DFT results

1. Q³ α-cristobalite SiO₂(101) surface (4.9 SiOH nm⁻²), band of the Si-O stretch of OH bonded to Si (mixed with the motion of the slab's own bonds; the lower in wavenumber of 2 such; 2 modes per cell) at the reacting site after the step O-SiMe3* + SiCl4 → O-SiCl3* + SiMe3Cl (earlier: SiMe3(NMe2) binds at O-H and loses NMe2 as HNMe2), computational cell 1.6 nm² in area: DFT-PBEsol (remark: not checked against measurements; the product may have lower forms; rough, from few k-points) IR intensity per cell summed over both in-plane directions 35 km/mol